Simulation summary

rev-vdW-DF2//r²SCAN+rVV10 run on a-SiO2 with a surface OH coverage of 4.1 per nm², reaction O-H* + Hf(NMe2)4 → O-Hf(NMe2)3* + HNMe2 (Hf(NMe2)4 = tetrakis(dimethylamido)hafnium) at a full inhibitor layer of HCOOH (bound by HCOOH + OH* → CHO2* + H2O; 4.1 per nm²), less one molecule per cell,, cell footprint 1.45 nm² (remark: not checked against measurements; from a constrained structure, not a true saddle; one patch of a glass that a learned potential made; the slab has a lower form) finished: ΔE‡ relative to the separated reactants = -0.79 eV, E_TS − E_IS, with the adsorbed state as initial state (IS) = 0.05 eV
r²SCAN+rVV10 on rescaled rev-vdW-DF2 geometries run on substitutional Ag atom in the top layer of Ru(0001) (remark: the same calculation in rev-vdW-DF2 missed its lab check on pure metals) finished: Ag_Ru defect formation energy with chemical potentials from solid Ag and solid Ru = 0.16 eV, seg. energy (ref. like site at depth 4.2 Å, negative favors this site) = -1.60 eV
DFT-PBEsol run on cobalt disilicide, (110)-oriented surface, fluorite structure, unreconstructed, vicinal to (111), terraces terminated by a complete Si-Co-Si trilayer, third most stable edge termination in PBEsol at mid-range chemical potentials, lowest-coordinated atom 4-fold Co, Si deficit of 1 per period relative to bulk plus terraces (remark: not checked against measurements) finished: E_vac − E_F = 4.5 eV
r²SCAN+rVV10//rev-vdW-DF2 run on Ti(CH2)Cl3* dissociation to TiCl3* and CH2* on the silicon-terminated (021) surface of C49-phase TiSi2 (a < c < b setting) (remark: the same calculation in rev-vdW-DF2 missed its lab check) finished: transition-state energy relative to the adsorbed reactant = 0.41 eV
RPBE run on a single Ir adatom on bare NiAl(110), unreacted with the surface (remark: the same calculation in r2SCAN+rVV10 missed its lab check) finished: adatom adsorption energy vs. free atom, sign chosen so that positive means bound = 4.95 eV
r²SCAN with HSE06 band edges run on alpha-trisilicon tetranitride (P31c), silicon-site beryllium, Wyckoff position 6c, coordinated by 4 N at an average distance of 1.73 Å (remark: a further charge may be stable) finished: max. stable charge state q = 0.00 e, lowest thermodynamically stable charge state = -2 e
PBEsol on r²SCAN+rVV10 geometries run on a free-standing (101) film of 6 cation layers cut from rutile (P42/mnm) TiO2, at +2% biaxial strain, bare (remark: not checked against measurements; these methods wrongly put other TiO2 phases below rutile) finished: energy relative to the bulk rutile (P42/mnm) phase without strain = 316.8 meV per cation, energy of the equally strained crystal that it was cut from relative to the bulk rutile (P42/mnm) phase without strain = 25.6 meV per cation
scalar-relativistic ωB97M-V run on an isolated pair of neutral Zr and Lu atoms, lowest electronic state found, spin-unrestricted (remark: unlike r2SCAN's) finished: N↑ − N↓ at 1.6 Å separation = 1, N↑ − N↓ at 2.2 Å separation = 1, N↑ − N↓ at 2.4 Å separation = 1
DFT-r2SCAN run on interstitial N2 molecule in 3:1:2 amorphous In-Ga-Zn oxide (ratio In:Ga:Zn), charge 0, as an N2 molecule, with N bonded to Zn at 2.27 Å, and N bonded to no metal (remark: a learned potential made the glass) finished: N–N bond length = 1.095 Å, highest harmonic vibrational frequency of the defect atoms (host fixed) = 2374 cm-1, ⟨q_Bader⟩ of those N atoms = -0.05 e
HSE06 (partly with r²SCAN force constants) + T-matrix and Boltzmann transport run on IGZO (R3m), zinc-site zirconium, ordered cell, q = +2, no phonon-electron scattering, n_def = 1e20 cm⁻³, isotropic average (remark: the same calculation in r2SCAN missed its lab check on dopants that give free carriers; the defect's scattering is probably a little low; the real, disordered material conducts heat much less well) finished: κ_L at 200 K = 36.8 W m⁻¹ K⁻¹, κ_L at 400 K = 16.2 W m⁻¹ K⁻¹, κ_L at 600 K = 10.4 W m⁻¹ K⁻¹
G0W0 from r²SCAN + r²SCAN+rVV10 relaxation energies run on 2H-tungsten(IV) selenide (P63/mmc), interstitial hydrogen (remark: not converged with the cell's size; not checked against measurements) finished: (1+/0) level relative to the valence band maximum = 1.17 eV
DFT-PBEsol run on Cu/W(110) (single adatom, 3% biaxial compression) (remark: the same calculation in r2SCAN+rVV10 missed its lab check on metal adatoms) finished: adatom binding energy relative to the free atom (negative = bound) = -3.810 eV
a mean-field microkinetic model on rev-vdW-DF2 (worse than guessing on published processes) run on thermal atomic layer deposition of rhodium on Rh(111) from dicarbonyl(ethylcyclopentadienyl)rhodium with H2O2 as the co-reactant, doses: 10 Pa for 2 s then 100 Pa for 10 s, with 5 s purges (remark: this model missed its lab check; the model has no sink for the precursor's carbon, so any that stays limits growth; no growth of Rh, with solid C favoured; that may be false, as this functional puts deposition too far uphill; not yet steady) finished: net growth per cycle (GPC) of Rh at 100 °C = 0.0050 atoms/nm²
PBE0-D3(BJ)//ωB97X-D3(BJ) run on GeCl2(NCO) + Cl⁺ + 2e⁻ channel in the electron ionization of gas-phase GeCl3(NCO) (remark: not checked against measurements) finished: thermodynamic threshold energy at 0 K = 16.76 eV
rev-vdW-DF2 run on SiH(ads) → H(ads) + Si(ads) on Mo(110) at 6.2 nm⁻² Br precoverage, 1.12 nm² of surface per periodic cell (remark: this method missed its lab check on clean surfaces' barriers) finished: transition-state energy relative to the adsorbed reactant = 0.46 eV, activation energy of the reverse reaction from the separately adsorbed products = 0.58 eV, ΔE_TS relative to the clean surface (gas-phase reference for both) = 0.56 eV
DFT-r2SCAN run on amorphous multicomponent oxide with In, Ga and Zn cations in a mole ratio of 2:1:2, O atom (bonded to 2 In and 2 Zn at 1.94 to 2.45 Å), melt-quench model no. 1, without defects (remark: such values missed their lab check; a learned potential made the glass; the sign means little, as η is near 1) finished: ¹⁷O QCC (C_Q) = -0.79 MHz, η (EFG) = 0.98
ωB97M-V/C-PCM//B3LYP-D4 run on splitting by H3PO4, with water as the solvent, of the Si–O bond in the SiH2(SiH3)-OH cluster used to model silicon, 3 added explicit waters, c(etchant) = 1 mol/L, along the associative path (remark: this method missed its lab check; a structure keeps a stray imaginary mode) finished: Gibbs energy of the addition intermediate at 25 °C measured from the isolated reactants = 21.5 kJ/mol
r²SCAN + T-matrix run on 4H-carborundum, silicon-site manganese, 4H, site Si_k, q = +1, 2S = 2 (remark: not checked against measurements; the defect's scattering is probably a little low; a weak resonance can come from the cell's size; leaves out scattering by the defect's spin or reorientation) finished: ν_res for phonon scattering = 6.4 THz
PBEsol on rescaled r²SCAN geometries run on hafnium(IV) oxide (P21/c), (010) cleavage, baddeleyite polymorph, lattice parameters a < b < c, monoclinic angle 100°, split between atomic planes spaced by 0.08 Å to give two oxygen-terminated surfaces (remark: not checked against measurements) finished: rigid W_sep (both faces together, unrelaxed) = 5.97 J m-2, maximum traction under rigid separation (estimated at the r2SCAN peak-traction opening) = 45.0 GPa
HISS run on threefold-coordinated As with a dangling bond (bonded to three Ga) near the HfO2/GaAs(110) interface, 1.1 Å into the GaAs from interface 2, the lower (110) face of GaAs against HfO2, Fermi level at the VBM of GaAs, against H2 molecules (remark: one site in one model; not checked against measurements) finished: formation energy relative to the H-passivated site (q = +1) = 1.43 eV, formation energy relative to the H-passivated site (q = 0) = 0.81 eV, formation energy relative to the H-passivated site (q = -1) = 1.14 eV
ωB97M-V//ωB97X-D3(BJ) run on the gas-phase dissociative ionization e⁻ + In(PH3) → In⁺ + PH3 + 2 e⁻ (remark: not checked against measurements) finished: thermodynamic threshold energy at 0 K = 5.77 eV
HSE06 + Boltzmann transport with a constant mean free path run on Zr5Sn3N (zirconium tin nitride) (P63/mcm), r2SCAN-relaxed structure (remark: the same calculation in r2SCAN missed its lab check) finished: ordinary R_H at 295 K (H ∥ a, low-field limit, negative if electron-like) = 4.70 ×10⁻¹⁰ m³/C, 295 K low-field ordinary Hall coefficient (B along c, electrons negative, holes positive) = 11.4 ×10⁻¹⁰ m³/C, 295 K ordinary Hall coeff. (low field, avg. over directions, − for electrons, + for holes) = 6.95 ×10⁻¹⁰ m³/C
DFT-r2SCAN run on amorphous multicomponent oxide with In, Ga and Zn cations in a mole ratio of 3:1:1, O atom (bonded to 1 In and 3 Zn; 2.71 Å from the defect) at interstitial H (charge +1; as a hydroxyl; nearest metals Zn at 2.5 Å, In at 2.7 Å, Zn at 2.7 Å, In at 2.8 Å and Zn at 2.8 Å) (remark: not checked against measurements; a learned potential made the glass; without the cell's charged background, about 0.2 eV higher per unit of positive charge; with the core hole its sign may differ) finished: initial-state O 1s binding energy relative to the average for oxygen in the defect-free film = 0.14 eV, change in the atom's initial-state O 1s binding energy on introducing the defect = -0.09 eV
RPBE on r²SCAN+rVV10 geometries run on Pt(111)/wz-Al0.67Sc0.33N(0001)/Pt(111) heterostructure under short-circuit conditions, 8 cation planes thick, ordered alloy with zigzag chains of the rarer cation, fcc Pt strained to fit the film, single domain, with 1 N added for each outermost cation at its top interface (remark: not checked against measurements; an interface reacted) finished: Φ_Bn(P↑) − Φ_Bn(P↓), averaged over both interfaces = -0.41 eV, energy of the up-polarized state relative to the down-polarized state = -0.62 J m-2